DFT results

Rh [Fm-3m, #225], decohesion at a (111) layer of phosphorus atoms substituting for rhodium, 4.0 P per nm² or 1 per 4 primitive cells of the plane, neutral cell, cut between atomic planes 2.19 Å apart by PBEsol on rescaled r2SCAN geometries (remark: not checked against measurements) → change in the rigid work of separation per P atom (from the pure crystal's) -1.06 eV, peak traction (in rigid separation, estimated at r2SCAN's peak opening) 32.7 GPa, relative change in the peak traction (from the pure crystal's, estimated at r2SCAN's peak opening) -13.5 %
TiN [Fm-3m, #225], decohesion at a (100) layer of phosphorus atoms substituting for nitrogen, 2.79 P per nm² or 1 per 4 primitive cells of the plane, neutral cell, cut between atomic planes 2.12 Å apart, with Ti and N outermost on both sides by DFT (r2SCAN) (remark: not checked against measurements) → change in the rigid work of separation per P atom (from the pure crystal's) -1.27 eV, peak traction (in rigid separation) 27.2 GPa, relative change in the peak traction (from the pure crystal's) -15.1 %